1. Ti2V4O9 [P-3c1], element: O, face: (0 1 2): r²SCAN+U energy of a vacancy of O in a face 5.49 eV
2. yttrium iron garnet (YIG), element: O, face: (1 1 0): r²SCAN+U energy of a vacancy of O in a face 1.13 eV
3. GdMn3V4O12 (gadolinium manganese vanadium oxide) [Im-3]: r²SCAN+U energy of a vacancy of O in a face 3.07 eV
4. nickel pyrovanadate [P21/c]: r²SCAN+U energy of a vacancy of O in a face 3.56 eV
5. wolframite-type magnesium tungsten oxide [P2/c], element: O: r²SCAN+U energy of a vacancy of O in a face 5.39 eV
6. Bi2Si3O9 [P63/m], element: O, face: (0 0 1): r2SCAN meta-GGA energy of a vacancy of O in a face 4.10 eV
7. IrV3O9 (iridium vanadium oxide) [C2/c]: r²SCAN+U energy of a vacancy of O in a face 1.83 eV
8. Sm2V2O7 [Fd-3m]: r²SCAN+U energy of a vacancy of O in a face 2.25 eV
9. double perovskite Ba2NiMoO6: r²SCAN+U energy of a vacancy of O in a face 2.79 eV
10. ZnV3O7 (zinc vanadium oxide) [Pnma]: r²SCAN+U energy of a vacancy of O in a face 3.21 eV
11. spinel magnesium chromite: r²SCAN+U energy of a vacancy of O in a face 5.56 eV
12. LiCrMo2O8 [P-1]: r²SCAN+U energy of a vacancy of O in a face 3.73 eV